| crystal | space group | functional | copper electric field gradient (V_zz) [×10²¹ V/m²] | Cu quadrupolar asymmetry parameter η_Q | Cu NQCC (absolute value) [MHz] | frequency of the uppermost Cu NQR line [MHz] |
|---|---|---|---|---|---|---|
| Ca2PbCuF8 | P-1 | r2SCAN+U | -17.6 | 0.17 | 93.7 | 47.0 |